| Compound | Symmetry | System | Method | Remark | Result |
|---|---|---|---|---|---|
| hexagonal GeO₂ | - | vacancy–hydrogen defect pair (V_Ge–Hᵢ), charge -3, C1 symmetry, local vibrational mode: the 3rd highest of 3, mostly of atoms other than the defect's H, in a phonon gap | r²SCAN | its lab check passed, but had no case like this | ¹⁶O → ¹⁸O isotope shift of the harmonic frequency for an O atom 1.05 Å from the defect H atom -33.4 cm-1 |
| dissociation of adsorbed IrH(PF₃)₄ to adsorbed IrH(PF₃)₃ and PF₃ on the Ir(111) surface with CO preadsorbed at a coverage of 5.6 nm⁻² | - | 1.61 nm² of surface per periodic cell | harmonic transition-state theory on optB88-vdW//rev-vdW-DF2 | the same calculation in rev-vdW-DF2 missed its lab check on clean surfaces' barriers; no saddle was found on the path | log10 k_b (s⁻¹ per site, unit coverages) at 300 °C -16.9; log10 γ (reaction probability per gas-phase collision with the surface, no blocking by the layer, 300 °C) -6.2 |
| Cd adatom on a free-standing 1H-MoSe₂ monolayer containing a single top-layer Se vacancy | - | binding site reached from above, in-plane periodic sheet, 80 atoms per cell excluding the adatom | r2SCAN+rVV10 | - | HOMO level, with the atom-side vacuum level as zero -4.99 eV; LUMO level, with the atom-side vacuum level as zero -4.17 eV |
| amorphous phase of ZnSnO₃ | - | reaction Zn-O + H2O → Zn-OH + H-O of one molecule with one Zn-O bond, at one 1.98 Å bond picked for a low product, with the attacked Zn bonded to 5 O, and the leaving O to 2 Zn and 2 Sn at angles of 94°, 102° and 108° to the bond, before the molecule comes | r2SCAN+rVV10 | a learned potential made the glass | Bader atomic charge Q of the attacked zinc centre 1.31 e; net Bader charge on the departing O -1.26 e |
| low quartz (O₂Si) | - | magnesium–lithium defect pair (Mg_Si–Liᵢ), charge 0, spin 1/2, about C1 symmetry, nucleus: Si with 4 O at 1.60 to 1.63 Å, 3.32 Å from the atom with the most spin | HSE | - | net unpaired spin inside the atomic Voronoi polyhedron 0.000 electrons |
| amorphous gallium zinc oxide with an atomic Ga:Zn ratio of 1:5 | - | O atom (bonded to 1 Ga and 2 Zn at 1.81 to 1.99 Å), quenched structure 6, no defects | LAK on r2SCAN geometries | such values missed their lab check; a learned potential made the glass | electric quadrupole coupling constant C_Q of the O-17 nucleus 4.95 MHz |
| an O vacancy with added 2 H near the interface of Al2O3 on Ge(001) | - | 0.4 Å into the amorphous Al2O3 from interface 1, the upper (001) face of Ge against Al2O3 | HISS | one site in one model; includes a wider rearrangement of the stack; the carrier is trapped on other atoms nearby; its rebonding leaves an atom further out short of a bond; not checked against measurements | binding energy of 2 H relative to free atoms (positive = bound), in charge state -1 before and after 5.07 eV; binding energy of 2 H relative to free atoms (positive = bound), in charge state -2 before and after 4.73 eV |
| NTi₂ | P4₂/mnm | Arᵢ migration, highest-lying saddle configuration for diffusion in 3D, argon neighboured by 6 Ti and 6 N, host nitrogen dislodged from lattice sites | r²SCAN | - | partial charge on argon from Bader analysis -0.35 e; Ar Bader volume 14.1 Å³ |
| amorphous indium zinc oxide with an atomic In:Zn ratio of 1:2 | - | O atom (neighbours Zn at 1.97 Å (which has 4 O), Zn at 2.00 Å (4 O), In at 2.12 Å (6 O), Zn at 2.19 Å (5 O)), pristine, quenched model 3, 1 eV broadening, energies calibrated against the measured ZnO peak | r2SCAN with half a core hole | such values missed their lab check; a learned potential made the glass | rising-edge energy at 0.25 Mb in the O K-edge absorption spectrum 531.35 eV; centroid energy of the O K-edge absorption spectrum between 528 and 548 eV 538.66 eV; energy of the 1st of 3 peaks in the oxygen K-edge X-ray absorption spectrum 534.4 eV; energy position of oxygen K-edge XANES peak 2 of 3 538.8 eV; O K-edge XANES peak position (peak 3 of 3) 543.2 eV |
| monoclinic HfO2 | - | Tc on Hf's site, charge +2, spin 1/2, about C1 symmetry, nucleus: Hf with 7 O at 2.02 to 2.27 Å, 3.32 Å from the atom with the most spin | DD-PBE0 on HSE06 geometries | hardly checked against measurements for such a metal; the isotropic part lacks core polarization | Hf-177 isotropic HFCC 8.28 MHz; dipolar ¹⁷⁷Hf hyperfine coupling constant T (A∥ = a_iso + 2T) 0.74 MHz |
| Ge(111) with every top Ge atom bearing a single Br | - | etch step (*Ge)3GeBr + HCl(g) → (*Ge)2GeBrCl + *GeH (HCl breaking the Ge-Ge back bond), simulation cell with a 1.25 nm² cross-section parallel to the surface | r2SCAN+rVV10 | - | equilibrium length of the newly formed Ge-Cl bond in the optimized product structure 2.15 angstrom; equilibrium length of the newly formed Ge-H bond in the optimized product structure 1.55 angstrom |
| diamond (C) | - | sulfur–hydrogen defect pair (S_C–Hᵢ), charge -1, Cs symmetry, local vibrational mode: the 2nd highest of 3, a bend or wag of H across its bond to S | r²SCAN | - | harmonic vibrational wavenumber 2004 cm-1; harmonic frequency with the defect's H replaced by D 1472 cm-1 |
| a Si dangling bond (backed by one Ge, one O and one Si) with As in place of the Si near the interface of HfO2/SiO2 on Si0.5Ge0.5(001) strained to Si | - | 0.6 Å into the Si0.5Ge0.5 from interface 1, the upper (001) face of Si0.5Ge0.5 against SiO2 | TASK | one site in one model; a metastable level in HSE06; the same calculation in HSE06 missed its lab check | 0/-1 trap level above the Si₀.₅Ge₀.₅ valence band edge 0.46 eV; -1/-2 trap level above the Si₀.₅Ge₀.₅ valence band edge 0.66 eV |
| GaInO₄Zn | R3m | tungsten on the indium site (W_In), RTA solution at T = 300 K, modeled as ordered, spin-1/2 defects of charge +2 at 1 × 10²⁶ m⁻³, scattering by free carriers omitted | HSE06 (partly with r2SCAN force constants) + T-matrix and Boltzmann transport | the same calculation in r2SCAN missed its lab check on dopants that give free carriers; the defect's scattering is probably a little low; leaves out scattering by the defect's spin or reorientation; the change in the bonds probably reaches beyond the atoms calculated; the real, disordered material conducts heat much less well | upper cutoff frequency for 50% of the cumulative phonon thermal conductivity 1.4 THz; phonon mean free path at 50% cumulative thermal conductivity 220 nm |
| bare Pt(111) | - | C atom (bonded to 3 H and Si; one of 3 alike) of intact adsorbed SiMe3Cl, coverage 0.94 per nm² | r2SCAN ΔSCF on r2SCAN+rVV10 geometries | its lab check passed, but had no case like this; at best metastable, as a reacted form is lower | C 1s core-level binding energy relative to E_F (calibrated against one experimental peak) 283.53 eV |
| θ-Al₂O₃ | - | hafnium–magnesium defect pair (Hf_Al–Mg_Al), energetically preferred configuration in each charge state | HSEsol | the supercell may bias an open shell's anisotropy; not checked against measurements | slope of defect formation energy vs. (001) biaxial tensile strain, charge state +1, Fermi level at VBM -314 meV/%; strain coefficient of the formation energy for uniaxial stress along [100], tension positive, charge state q = +1, E_F = VBM -76 meV/% |
| amorphous phase of In-Ga-Zn-O with 1:3:2 cation stoichiometry | - | In atom (bonded to 6 O at 2.17 to 2.32 Å), quenched structure 6, no defects | r2SCAN with semicore states | such values missed their lab check, which had only other elements; a learned potential made the glass | C_Q(¹¹⁵In) -99 MHz |
| NH₂/NH-bearing a-Si₃N₄ in a rearranged geometry after 3.4 NH₂ → F substitutions per nm² | - | simulation cell with a 1.16 nm² cross-section parallel to the surface | r2SCAN+rVV10 | a rebuilt layer, which a real surface needn't reach; one patch of a glass that a learned potential made; the starting surface has a lower form | back bonds broken per computational cell 1 |
| zinc blende BP | - | vanadium on the boron site | DD-RSH-CAM | this method missed its lab check | sole stable charge state 0.00 e |
| the gas-phase ligand exchange BCl2CH2CH3 + Zn(C2H5)2 → BCl(CH2CH3)2 + Zn(C2H5)Cl | - | - | PBE0-D3(BJ)//ωB97X-D3(BJ) | not checked against measurements | ΔH_rxn at 298 K -93.5 kJ mol⁻¹ |
| hydrogen–oxygen-vacancy complex in the vicinity of the Si(001)–HfO₂ interface | - | a-HfO₂ region, 1.1 Å from interface 1 (top face of Si(001) facing HfO₂) | HISS | one site in one model; not checked against measurements | binding energy with respect to atomic H (positive = exothermic binding), q = 0 → 0 1.54 eV; H detachment energy to a free atom (electron chemical potential at the Si valence band top, positive if bound) 3.36 eV; binding energy E_b with respect to a free H atom (E_F at Si mid-gap, E_b > 0 if bound) 2.65 eV |
| hydroxylated (0001) slab of hexagonal La₂O₃ bearing 10.0 OH per square nanometer of surface | - | reaction O-La(C5H5)2* + H2O → O-La(C5H5)(OH)* + CpH (co-reactant's ligand exchange; following O-H* + LaCp3 → O-La(C5H5)2* + CpH; the grafted La is bonded to one O and two OH of the surface), cell cross-section 1.20 nm² parallel to the surface | HSE06-D3(BJ)//r2SCAN+rVV10 | r2SCAN+rVV10 missed its lab check on barriers; the barrier may be largely the molecule's release from another site; the reference surface relaxed to a lower form; the surface rearranged as it relaxed | activation barrier relative to the adsorbed state 0.98 eV; transition state energy with respect to the isolated reactants 0.05 eV; energy barrier of the reverse surface reaction, from adsorbed products 0.38 eV; overall energy barrier including desorption (largest rise from any state to a later one) 1.26 eV |
| amorphous phase of In-Ga-Zn-O with 1:1:2 cation stoichiometry | - | O atom (bonded to 1 In, 1 Ga and 1 Zn; 3.56 Å from the defect) at an O vacancy with one H 3.1 Å away (charge -1; as H on metal; the missing O was bonded to 2 Ga and 1 Zn; the metals nearest to the vacant site are In at 1.8 Å, Zn at 2.1 Å, Ga at 2.7 Å, In at 3.0 Å and Ga at 3.1 Å) | r²SCAN | such values missed their lab check; a learned potential made the glass; it may ionize in a larger cell; metals trap two of the electrons, and in HSE06 such forms are almost never as stable as charge +1 | electric quadrupole coupling constant C_Q of the O-17 nucleus 4.81 MHz; EFG asymmetry parameter η 0.46 |
| acid-mediated hydrolysis of the silicon–bromine bond by aqueous H₃O⁺ on a halogen-etched silicon surface modeled as a Si(SiH₃)₃–Br cluster | - | no further explicit solvent waters, etchant at 1 M, direct pathway, no adduct | ωB97M-V/SMD//B3LYP-D4 | this method missed its lab check; the change with temperature is unreliable; with so few waters the barrier may be far off | overall free-energy barrier ΔG‡ (80 °C, largest climb from the reactants or any earlier minimum) 206.1 kJ mol⁻¹; log10 of the reaction rate per bond in 1/s from the Eyring equation at 80 °C with 1 M etchant -17.6; overall free-energy barrier ΔG‡ (160 °C, largest climb from the reactants or any earlier minimum) 216.6 kJ mol⁻¹; log10 of the reaction rate per bond in 1/s from the Eyring equation at 160 °C with 1 M etchant -13.2 |
| amorphous In-Ga-Zn oxide (In:Ga:Zn = 2:3:1) | - | O atom (bonded to 1 In and 2 Ga at 1.83 to 2.06 Å), defect-free, quenched sample 3 | r2SCAN with semicore states | such values missed their lab check; a learned potential made the glass | electric quadrupole coupling constant C_Q of the O-17 nucleus 5.21 MHz |
| free-standing (111) slab of polar orthorhombic (Pca21) Hf₀.₅Zr₀.₅O₂ with 6 cation layers | - | polar axis c, Hf and Zr in alternate planes, with 1 × (OH⁻ added on the positive face and H⁺ added on the negative face), doped with 2 Y for Hf and 1 O vacancy per 45 Å² cell, dopants in the middle layers | r2SCAN on r2SCAN+rVV10 geometries | not checked against measurements; the doped film is only metastable; sensitive to the arrangement of H; its sign can depend on which middle layer the dopants took | change in the vacuum level difference across the slab relative to the undoped slab (positively polarised face minus negatively polarised face) 0.08 eV |
| In₂O₃ (amorphous) | - | In atom (with a share of the trapped electrons; neighbours O at 2.06, 2.14, 2.15, 2.24 and 2.28 Å; nearest metal In at 3.04 Å; 2.02 Å from the defect) at an O vacancy (charge 0; the missing O was bonded to 4 In; nearest metals In at 1.9 Å, In at 2.0 Å, In at 2.4 Å, In at 2.5 Å and In at 3.6 Å) | r2SCAN ΔSCF | not checked against measurements; a learned potential made the glass; it may ionize in a larger cell | ΔE_B(In 3d) with respect to the pristine-film In average -0.44 eV |
| wurtzite AlN alloyed with Mg and Zr at 8.33% and 8.33% of the cation sites, respectively | - | +1% biaxially strained (0001) film, disorder represented by a single Al₄₀Mg₄Zr₄N₄₈ SQS, concerted polarization flip through the flat-layered hexagonal structure | r2SCAN+rVV10 | - | average volume per cation in the transition-state structure 19.74 Å³; (c/a)_TS 1.384; calculated energy band gap (at the transition state) 2.0 eV |
| Ti(N(CH3)2)Cl2 adsorbed on Si-terminated C49-TiSi2(021) (axes a < c < b) | - | - | rev-vdW-DF2 | this method missed its lab check | formation energy with Ti(s), CH₄(g), NH₃(g), HCl(g) and H₂(g) as reference species -2.66 eV |
| AlH(CH₃)Cl(ads) → AlHCl(ads) + CH₃(ads) on mixed-terminated (Al/Ru) RuAl(110) | - | - | optB88-vdW//rev-vdW-DF2 | this method puts whole depositions too far uphill | reaction energy with each species adsorbed separately -0.03 eV |
| Zr at the coincidence interface of Mo(110) with Ta-terminated WC-type TaN(0001) | - | one solute atom per 1.05 nm², matched at 15:14 surface cells, rotated by 0.4°, TaN strained by 1.4% and -0.7% | RPBE | the same calculation in r2SCAN missed its lab check; an idealized interface, with no sites tried inside the TaN | Rice-Wang strengthening energy per solute atom (positive = strengthening, negative = embrittling), solute remaining on the TaN surface -0.05 eV |
| Si diffusion along the Σ17 (530)[001] symmetric tilt grain boundary in bcc Mo | - | - | r²SCAN | this method missed its lab check | energy of substitutional Si above the most favourable Si configuration there 0.00 eV; substitutional silicon–molybdenum vacancy pair energy relative to the most stable silicon state there 1.01 eV; ΔE of the Si interstitial or interstitialcy vs. the most stable Si configuration there 0.21 eV |